La3Rh3Ga (space group Cmcm, No. 63); r2SCAN meta-GGA; La 5d PDOS at E_F (states/eV/La atom): 0.50; La 4f PDOS at E_F (states/eV/La atom): 0.048; Rh 4d PDOS at E_F (states/eV/Rh atom): 0.24; Ga 4s PDOS at E_F (states/eV/Ga atom): 0.039; Ga 4p PDOS at E_F (states/eV/Ga atom): 0.39